Q: What does a mean-field microkinetic model on r2SCAN+rVV10//rev-vdW-DF2 (worse than guessing on published processes) give for W-on-W(110) thermal ALD with H2O dosed after W((CH3)3CN)2(N(CH3)2)2 (doses: 10 Pa for 2 s then 100 Pa for 10 s, with 5 s purges) (remark: this model missed its lab check; the model has no sink for the precursor's carbon, so any that stays limits growth; saturation is unsure, as dense layers rebuild the surface; no growth of W, with solid W17O47 favoured; that may be false, as this functional puts deposition too far uphill)?
A: The net W growth per cycle at 300 °C is 0.00 atoms/nm².